Computed values

Task: estimate the r2SCAN+rVV10//PBE0-D3(BJ) result for the gas-phase reaction Ti(N(CH3)2)2Cl2 → Ti(CH3NCH2)Cl2 + HN(CH3)2 (remark: not checked against measurements).
Answer: heat of reaction, ΔH, at 298 K 227.6 kJ/mol